Calculations on Fe4Pt15Cu [P4/mmm] with r²SCAN yield a nearest neighbours (Fe–Pt) of 2.71 Å, a nearest neighbours (Pt–Pt) of 2.73 Å and a nearest neighbours (Pt–Cu) of 2.74 Å.